First-principles data

gaseous Co(CH3)Cp by ωB97M-V//ωB97X-D3(BJ) → 2S + 1 of the lowest-energy spin state 4
B- and P-doped silica glass with B:P:Si = 3:2:14 (simulated as Si$_{28}$B$_6$P$_4$O$_{75}$), reaction B-O + HBr → B-Br + H-O of one molecule with one B-O bond, at one 1.37 Å bond chosen for a low-energy saddle point, where the B under attack has 3 O neighbours and the leaving O has 1 B and 1 Si, its other bond lying at 118° to this one by PBE0-D3(BJ) on r²SCAN+rVV10 geometries (remark: barely checked against measurements; the glass is a bond-switching model; probably about 0.2 eV too low, to judge by coupled cluster on molecules; the attacked bond doesn't fully break) → transition state energy E$_{TS}$ (referenced to the free gas and pristine glass) 0.69 eV, energy barrier relative to the most stable pre-reaction complex at the bond 1.10 eV
gas-phase ligand exchange ScCp2Cl + Al(CH3)3 → Sc(CH3)Cp2 + Al(CH3)2Cl by r²SCAN-D4//ωB97X-D3(BJ) (remark: not checked against measurements) → enthalpy change from reactants to products at 298 K 63.5 kJ mol⁻¹
amorphous ternary oxide containing gallium and zinc in a mole ratio of 1 to 2, O atom (bonded to 1 Ga and 2 Zn; 2.97 Å from the defect) at interstitial H (charge -1; as H on metal; nearest metals Zn at 1.6 Å, Zn at 1.6 Å, Ga at 3.0 Å, Zn at 3.5 Å and Zn at 3.6 Å) by r²SCAN (remark: such values missed their lab check; a learned potential made the glass; usually not the lowest form at this charge; includes a lasting rearrangement of the glass) → NQCC C_Q for ¹⁷O 4.32 MHz, quadrupolar asymmetry parameter η$_Q$ 0.56
orthorhombic (Pca2_1) HfO$_2$(001) ferroelectric capacitor with Ti-terminated TiN(111) electrodes at zero bias, 8 cation planes thick, rock-salt TiN strained to fit the film, abrupt single-domain model, polarization counted from cubic fluorite, with 1/2 O added for each outermost cation at its top interface, polarized away from the top interface by r²SCAN+rVV10 (remark: not checked against measurements) → out-of-plane electric field E$_{film}$ (negative if opposed to the polarization P) 2.0 MV/cm
first transition state (TS1) for aqueous Si-Ge scission in the SiGe model cluster SiH$_2$(OH)-GeH$_3$ by HF in the presence of H$_3$O⁺, 3 further explicit waters, etchant at 1 mol/L, its parts already together, associative path; at this point: Si-F forms and H transfer by B3LYP-D4/C-PCM → Si–Ge distance to the leaving group 2.447 Å, abs(ν$_{imag}$) 201 cm⁻¹, incipient Si–F bond length 2.090 Å, ∠(incoming group···central atom–leaving group) 179 degrees
HfZrO$_4$ (space group Pc), complex formed by Sc replacing Hf and the O vacancy, polar orthorhombic phase, Hf and Zr in alternate (001) planes, charge +2, spin 1/2, on the O site with 2 Hf and 1 Zr at a mean 2.11 Å, about C1 symmetry, nucleus: Zr with 7 O at 2.09 to 2.22 Å, 2.17 Å from the atom with the most spin by r²SCAN on HSE06 geometries (remark: the isotropic part is numerically unsure by about 3 MHz; the isotropic part lacks core polarization; in a test radical the isotropic part was over 25% off the all-electron value) → ⁹¹Zr isotropic hyperfine coupling constant 11.1 MHz
4H-SiC (space group P63mc), interstitial Rh, 4H polytype, charge +2, spin 1/2, about Cs symmetry, nucleus: Si with 4 C at 1.85 to 1.94 Å, 2.65 Å from the atom with the most spin by PBEsol on HSE06 geometries → N↑ − N↓ in the atom's Voronoi cell 0.007 electrons
antiparallel bilayer of GaSe-type AlS on PtS2 midway between AbC AccA and AbC BaaB stacking, stacking notation starts at the bottom, capitals mark anions, common in-plane lattice imposed on the layers by r²SCAN+rVV10 (remark: not checked against measurements) → energy relative to AbC AccA stacking 15.95 meV per unit cell, interlayer gap Δz between the interfacial atomic planes 3.231 Å, Δφ (electrostatic potential in vacuum, above minus below) 154.6 mV
α-cristobalite SiO$_2$(101) with a single-silanol density of 4.9 nm⁻², band of the Mo-Cl stretch of Cl bonded to Mo (mixed with the Mo-S stretch of SH bonded to Mo; one mode per cell) at the reacting site after the step O-MoOCl3* + H2S → O-MoOCl2(SH)* + HCl (earlier: MoOCl4 binds at O-H and loses Cl as HCl), supercell cross-section 1.6 nm² by GGA-PBEsol (remark: the product may have lower forms) → mean length of the bonds involved in the stretch 2.325 Å
single Co atom adsorbed on a pseudomorphic Ru bilayer on Cu(111) by GGA-PBEsol (remark: the adatom is partly embedded, or the surface buckles under it; probably depends on the cell's size; the added element's arrangement is assumed) → ΔE$_{ex}$ (exchange with a surface atom) 0.276 eV
c-In$_2$O$_3$, complex formed by Mo replacing In and the F interstitial, charge 0, spin 1, on the In site with 6 O at a mean 2.19 Å, about C1 symmetry, nucleus: In with 6 O at 2.13 to 2.23 Å, 3.4 Å from the atom with the most spin by r²SCAN on HSE06 geometries (remark: the isotropic part lacks core polarization) → isotropic part of the ¹¹⁵In hyperfine interaction 114 MHz, axial component of the ¹¹⁵In hyperfine tensor, (A∥ − a$_{iso}$)/2 1.68 MHz
free sheet of graphene, etch step O2(g) → 2 O (each on 2 C) (O2 breaking its O-O bond), 1.30 nm^2 surface supercell by r²SCAN+rVV10 (remark: not checked against measurements; a lower path may exist) → ΔE‡ relative to the adsorbed state 3.62 eV, energy of the transition state relative to the isolated reactants 3.49 eV, activation barrier in the reverse direction 1.63 eV, overall barrier (largest rise from any state to a later one) 3.62 eV
inward N diffusion at Rh(100), N overlayer of areal density 5.2 nm⁻² (3 atoms per cell), most weakly held atom penetrating from its optimal site on the surface to its optimal site no more than 2.15 Å beneath it, remainder left adsorbed by RPBE on rescaled rev-vdW-DF2 geometries (remark: not checked against measurements) → overall activation barrier E$_a$ (not ZPE-corrected) 1.38 eV
tetragonal perovskite BaTiO$_3$, Li replacing Ba, atoms exchanged with reservoirs of the pure elements by rev-vdW-DF2 with HSE06 band edges (remark: the perfect host is probably unstable at 0 K; not checked against measurements) → defect formation energy at mid-gap 3.91 eV, preferred defect charge q with the electron chemical potential at mid-gap -1 e
low-density non-crystalline InGaZnO$_4$ (mass density 5.53 g/cm³), O atom (bonded to 3 Ga; 3.15 Å from the defect) at an O vacancy with one H 4.3 Å away (charge +1; as H on metal; the missing O was bonded to 3 Ga and 1 Zn; the metals nearest to the vacant site are Ga at 2.1 Å, Zn at 2.2 Å, Ga at 2.4 Å, Ga at 2.5 Å and Ga at 3.1 Å) by LAK on r²SCAN geometries (remark: such values missed their lab check; a learned potential made the glass; the structure isn't a minimum in HSE06) → NQCC C_Q for ¹⁷O 5.13 MHz